Q: What does DFT (PBEsol) give for ordered InP$_{0.5}$As$_{0.5}$ (11-20) (P3m1, trigonal) (film 4.2 angstroms in thickness)?
A: The EA is 3.6 eV.

Q: What does DFT (PBE) give for the (100) surface of GeSiO4 (Cmmm) (15.3 Å film)?
A: The EA is 5.4 eV.